Simulation summary

Compound  Case  Method  Remark  Result
amorphous In-Ga-O with In:Ga = 2:1  O atom (bonded to 4 In; 2.94 Å from the defect) at an O vacancy holding two H (charge +2; as one H on metal and a hydroxyl; the missing O was bonded to 4 In; nearest metals In at 2.1 Å, In at 2.2 Å, In at 2.3 Å, In at 2.6 Å and In at 3.6 Å)  LAK on r2SCAN geometries  such values missed their lab check; a learned potential made the glass; the sign means little, as η is near 1  nuclear quadrupole coupling constant C_Q of ¹⁷O -1.72 MHz
amorphous InGaZnO4 generated with a cooling rate of 3 K/ps  O atom (bonded to 1 In, 1 Ga and 1 Zn; 2.88 Å from the defect) at an O vacancy holding one H (charge -1; as H on metal; the missing O was bonded to 1 In, 1 Ga and 1 Zn; nearest metals In at 1.7 Å, Ga at 1.8 Å, Zn at 2.1 Å, Zn at 2.8 Å and Ga at 3.1 Å)  HSE06 on r2SCAN geometries  such values missed their lab check; a learned potential made the glass; metals trap two of the electrons, and in HSE06 such forms are almost never as stable as charge +1  nuclear quadrupole coupling constant C_Q of ¹⁷O 3.50 MHz
amorphous 10:1:1 indium-gallium-zinc oxide  O atom (bonded to 4 In; 3.11 Å from the defect) at an O vacancy (charge 0; the missing O was bonded to 4 In; nearest metals In at 1.7 Å, In at 2.3 Å, In at 2.6 Å, In at 2.7 Å and Ga at 3.4 Å)  HSE06 on r2SCAN geometries  such values missed their lab check; a learned potential made the glass; it may ionize in a larger cell  nuclear quadrupole coupling constant C_Q of ¹⁷O 3.62 MHz
amorphous In-Ga oxide (In:Ga = 1:1)  O atom (bonded to 2 In and 1 Ga; 3.86 Å from the defect) at interstitial H (charge +1; as a hydroxyl; nearest metals In at 2.7 Å, In at 2.7 Å, Ga at 2.8 Å, In at 2.8 Å and In at 2.9 Å)  DFT (r2SCAN)  such values missed their lab check; a learned potential made the glass; includes a lasting rearrangement of the glass  nuclear quadrupole coupling constant C_Q of ¹⁷O 4.84 MHz; quadrupolar asymmetry 0.77
amorphous In-Ga-Zn oxide (In:Ga:Zn = 5:1:6)  O atom (bonded to 2 In and 1 Ga; 2.59 Å from the defect) at interstitial H (charge -1; as H on metal; nearest metals Ga at 1.6 Å, Ga at 2.4 Å, Zn at 2.4 Å, Zn at 2.9 Å and In at 3.2 Å)  HSE06 on r2SCAN geometries  such values missed their lab check; a learned potential made the glass; usually not the lowest form at this charge  nuclear quadrupole coupling constant C_Q of ¹⁷O 5.41 MHz
amorphous 2:2:1 indium-gallium-zinc oxide  O atom (bonded to 1 In, 1 Ga and 1 Zn; 3.36 Å from the defect) at interstitial H (charge +1; as a hydroxyl; nearest metals In at 2.6 Å, Ga at 2.6 Å, In at 2.7 Å, Ga at 2.7 Å and Ga at 3.0 Å)  DFT (r2SCAN)  such values missed their lab check; a learned potential made the glass  nuclear quadrupole coupling constant C_Q of ¹⁷O -3.45 MHz; quadrupolar asymmetry 0.78
amorphous 2:1:3 indium-gallium-zinc oxide  O atom (neighbours Ga at 1.93 Å (which has 4 O), Zn at 2.02 Å (3 O), Zn at 2.13 Å (4 O), In at 2.14 Å (5 O); 2.79 Å from the defect) at an O vacancy holding one H (charge +1; as H on metal; the missing O was bonded to 1 In, 1 Ga and 2 Zn; nearest metals Ga at 1.8 Å, Zn at 2.0 Å, Zn at 2.4 Å, In at 2.6 Å and Zn at 3.5 Å)  DFT (r2SCAN)  such values missed their lab check; a learned potential made the glass  nuclear quadrupole coupling constant C_Q of ¹⁷O 4.42 MHz; quadrupolar asymmetry 0.85
amorphous 1:2:1 indium-gallium-zinc oxide  O atom (of a hydroxyl; neighbours In at 2.17 Å (which has 6 O), In at 2.21 Å (6 O), In at 2.63 Å (5 O); H at 0.972 Å; 0.97 Å from the defect) at an O vacancy holding two H (charge +2; as one H on metal and a hydroxyl; the missing O was bonded to 2 In, 1 Ga and 1 Zn; nearest metals Zn at 2.0 Å, Ga at 2.1 Å, In at 2.5 Å, In at 2.9 Å and Ga at 3.2 Å)  HSE06 on r2SCAN geometries  such values missed their lab check; a learned potential made the glass  nuclear quadrupole coupling constant C_Q of ¹⁷O -6.22 MHz; quadrupolar asymmetry 0.22
amorphous In-Ga-Zn oxide (In:Ga:Zn = 3:1:1)  O atom (bonded to 3 In and 1 Ga; 3.34 Å from the defect) at interstitial H (charge -1; as H on metal; nearest metals Zn at 1.7 Å, In at 1.9 Å, In at 3.0 Å, In at 3.3 Å and Ga at 3.4 Å)  DFT (r2SCAN)  such values missed their lab check; a learned potential made the glass; usually not the lowest form at this charge  nuclear quadrupole coupling constant C_Q of ¹⁷O 2.17 MHz; quadrupolar asymmetry 0.33
amorphous Ga-Zn-O with Ga:Zn = 1:5  O atom (bonded to 5 Zn at 1.92 to 2.31 Å), non-defective cell, melt-quench realization 2  HSE06 on r2SCAN geometries  such values missed their lab check; a learned potential made the glass  nuclear quadrupole coupling constant C_Q of ¹⁷O -1.67 MHz
amorphous 1:3:2 indium-gallium-zinc oxide  O atom (bonded to 2 Ga and 1 Zn; 3.10 Å from the defect) at an O vacancy holding one H (charge +1; as H on metal; the missing O was bonded to 3 Ga; nearest metals Ga at 1.7 Å, Ga at 2.0 Å, Ga at 2.2 Å, Ga at 3.5 Å and Ga at 3.5 Å)  DFT (r2SCAN)  such values missed their lab check; a learned potential made the glass  nuclear quadrupole coupling constant C_Q of ¹⁷O 5.94 MHz; quadrupolar asymmetry 0.70
amorphous 5:1:3 indium-gallium-zinc oxide  O atom (bonded to 3 In; 3.47 Å from the defect) at an O vacancy (charge 0; the missing O was bonded to 3 In; nearest metals In at 2.0 Å, Zn at 2.2 Å, In at 2.4 Å, In at 2.5 Å and In at 2.9 Å)  HSE06 on r2SCAN geometries  such values missed their lab check; a learned potential made the glass; the structure isn't a minimum in HSE06; it may ionize in a larger cell  nuclear quadrupole coupling constant C_Q of ¹⁷O 4.94 MHz